GGA-PBE predicts that Heusler InAg<sub>2</sub>Tm has a net magnetic moment of 0.34 μB per atom.
GGA-PBE predicts that a sheet of MnNiP2S6 (+2% uniaxial strain along a shortest lattice vector, other dimensions held) has a net magnetic moment of 0.70 μB per atom.
GGA-PBEsol gives NiCoMn<sub>2</sub> [P4/mmm, No. 123] (+2.4% [100]/[001] shear strain) a net magnetic moment of 2.16 μB per atom.
r²SCAN gives Fe<sub>2</sub>V<sub>2</sub>O<sub>3</sub>F<sub>9</sub> [P1, No. 1] a net magnetic moment of 0.06 μB per atom.